First-principles data

Q: What does r²SCAN give for Ti8Sn2Bi (C2/m, No. 12)?
A: The enthalpy of formation is -0.25 eV atom⁻¹.

Q: What does r²SCAN give for SrCu2GeSe4 (Ama2)?
A: The mean Bader basin volume V_Bader of Sr is 19.9 Å3, the mean Bader basin volume V_Bader of Cu is 15.1 Å3, the mean Bader basin volume V_Bader of Ge is 16.2 Å3 and the mean Bader basin volume V_Bader of Se is 31.1 Å3.

Task: estimate the r²SCAN result for Ca2La3Si3O13 (P63/m, No. 176).
Answer: electron DOS effective mass 4.9 m_0, effective density of states in the conduction band at 300 K 2.8e+20 cm⁻³, ΔE to next CB (same spin) 0.45 eV, effective mass of a hole (m*h) 5.9 m_0, hole density-of-states effective mass 7.8 m_0 and effective density of states at the valence band edge at 300 K 5.5e+20 cm⁻³

Q: What does r²SCAN give for Fr2RbLuF6 (Fm-3m)?
A: The formation energy relative to the convex hull is 0.0 meV/atom, the mass per unit volume is 6.10 g/cm³ and the SOC-corrected formation energy is -3.533 eV atom⁻¹.